HSE06 gives triclinic AgGe2Te3 [P-1] a calculated band gap of 0.7 eV.
HSE06 predicts that orthorhombic NaSb3O4Br2 [Amm2] has a calculated band gap of 2.4 eV.
HSE06+D3 gives tetragonal MgBeSn2P4 [I-4] a calculated band gap of 1.9 eV.
r2SCAN predicts that monoclinic Ni3Mo2O8(TeO3) [C2/m] has a calculated band gap of 2.3 eV.
DD-RSH-CAM with spin-orbit coupling predicts that orthorhombic Cu2MgSiS4 [Pmn2_1] has a calculated band gap of 3.8 eV. As measured, it has a band gap of 3.2 eV (orthorhombic).
r2SCANh predicts that BaGe2O5 [P21/c] has a calculated band gap of 4.4 eV.
HSE06 gives cubic Cu4MnSe4 [P-43m] a calculated band gap of 0.0 eV.
PBE0 predicts that monoclinic BaSr4O5 [C2/m] has a calculated band gap of 5.1 eV.
HSE06 gives monoclinic Ag2In2SeS3 [C2] a calculated band gap of 1.3 eV.
HSE06 predicts that orthorhombic AgTe5 [Cmcm] has a calculated band gap of 0.0 eV.
HSE06+D3 predicts that tetragonal BiGa2Se4 [P4/nnc] has a calculated band gap of 2.6 eV.
HSE06 gives α-Zr(SO4)2 a calculated band gap of 5.5 eV.